Within r²SCAN shifted to the HSE06 gap, K2YNb5O15 in Cmmm is found to have a refractive index along the a axis at 589 nm of 2.37, a refractive index along the b axis at 589 nm of 2.22 and an index of refraction along c at a wavelength of 589 nm of 2.30.
Ca3Pd5Zn2 in P4/mbm was studied in r²SCAN, where its main component V_zz of the EFG tensor at Zn equals -5.49 ×10²¹ V/m², its EFG asymmetry (Zn) equals 0.07, its absolute value of eQV_zz/h at the zinc nucleus equals 16.2 MHz and its position of the highest-frequency peak in the zinc NQR spectrum equals 4.85 MHz.
hexagonal YbPtSn in P6̄2m was studied in r²SCAN, where its bare intraband plasma frequency ħω_p equals 3.13 eV, its minimum principal-axis bare plasma energy ħω_p,min equals 2.84 eV, its lowest plasmon energy equals 14.42 eV, its plasmonic quality factor −ε_1/ε_2 at 633 nm equals 0.05, its solar absorptance of an opaque sample equals 46 % and its VLT (10 nm film) equals 30 %.
As measured, CaMn2O4 (marokite, Pbcm) has a density of 4.63 g/cm³ (calculated from X-ray cell). Within r²SCAN+U, orthorhombic CaMn₂O₄ in Pnma is found to have an energy above the convex hull of 52 meV/atom and a D_calc of 4.76 g/cm³.
orthorhombic TaNiPt in Ama2 was studied in r²SCAN, where its density of states at the Fermi level with spin-orbit coupling equals 0.39 per eV per atom and its cohesive energy including spin-orbit coupling equals 6.33 eV atom⁻¹.
Within HSE, tetragonal Cu₄I₂BrCl in I4̄2m is found to have a calculated lowest direct bandgap of 2.33 eV, a calculated E_gap with SO coupling of 2.18 eV and a calculated lowest direct bandgap including spin-orbit interaction of 2.18 eV.
Experiment gives VO(PO4) (phase not stated) a formation enthalpy of -1658.5 kJ/mol (298 K). monoclinic oxovanadium(V) phosphate in C2/m was studied in r²SCAN+rVV10, where its E_f equals -2.45 eV atom⁻¹.
tetragonal LaTi₂Ir₂ in I4/mmm was studied in r²SCAN, where its d_NN(Ti–Ir) equals 2.55 Å and its d_NN(La–Ir) equals 3.33 Å.